Computed values

r2SCAN on HSE06 geometries gives the Ga_Si–C_i complex in 4H-carborundum (4H polytype, charge 0, spin 1/2, on the quasi-cubic site of Si, about Cs symmetry, nucleus: Si with 4 C at 1.86 to 1.90 Å, 3.27 Å from the atom with the most spin, mean of 2 alike) (remark: rough, as it's sensitive to the k-mesh; the isotropic part lacks core polarization) an A_iso(²⁹Si) of -12.6 MHz and an anisotropic ²⁹Si hyperfine constant b (A∥ = a + 2b) of -0.12 MHz. r2SCAN on HSE06 geometries gives the Pt_Si–S_Si complex in elemental silicon (charge +1, spin 1/2, about C1 symmetry, nucleus: Si with 1 Pt at 2.33 Å and 3 Si at 2.34 to 2.41 Å, 2.33 Å from the atom with the most spin) (remark: the isotropic part lacks core polarization) an A_iso(²⁹Si) of -35.6 MHz and an anisotropic ²⁹Si hyperfine constant b (A∥ = a + 2b) of -7.16 MHz. HSE06 predicts that the Mg_Si–Si_N complex in β-trisilicon tetranitride (P63/m, hexagonal) (charge 0, spin 1/2, on the N site with 3 Si at a mean 1.73 Å, about Cs symmetry, nucleus: Si with 3 N at 1.74 to 1.77 Å and 1 Mg at 2.45 Å, 3.11 Å from the atom with the most spin) (remark: the isotropic part lacks core polarization) has an A_iso(²⁹Si) of -546 MHz and an anisotropic ²⁹Si hyperfine constant b (A∥ = a + 2b) of -34.7 MHz. PBEsol on HSE06 geometries gives the Ga_Si–Mg_Si complex in low quartz (silicon(IV) oxide) (charge 0, spin 1/2, about C1 symmetry, nucleus: Si with 4 O at 1.56 to 1.64 Å, 3.96 Å from the atom with the most spin) (remark: the isotropic part lacks core polarization) an A_iso(²⁹Si) of 0.20 MHz and an anisotropic ²⁹Si hyperfine constant b (A∥ = a + 2b) of -0.25 MHz. HSE06 gives Co_Si in zinc-blende Si0.5Ge0.5 (an ordered alloy, charge 0, spin 1/2, about C3v symmetry, nucleus: Si with 4 Ge at 2.39 to 2.40 Å, 3.92 Å from the atom with the most spin, mean of 3 alike) (remark: may be spin-contaminated; the isotropic part lacks core polarization) an A_iso(²⁹Si) of -8.36 MHz and an anisotropic ²⁹Si hyperfine constant b (A∥ = a + 2b) of 0.63 MHz.